Calculations on an ultrathin sheet of hexagonal BiSeBr (bismuth selenide bromide) in P63mc (4L) with HSE06+D3 yield a mean distance to the nearest neighbour of 2.905 Å, a height between the outermost atoms of 23.22 Å and a mean spacing of the layers of 6.598 Å.